Calculated properties

RPA on RPBE's orbitals, for r2SCAN+rVV10's lowest face predicts that orthorhombic MoNbTi in Fmm2, orthorhombic has a surface energy in the random phase approximation of 2.28 J m⁻².

the study of a defect (r2SCAN, against HSE06's band edges, with one trapped carrier's self-interaction removed) gives the point defect La_Ti in geikielite (magnesium metatitanate) in R-3, rhombohedral a defect formation energy for a midgap Fermi level, minimized over the allowed atomic chemical potentials of 2.78 eV.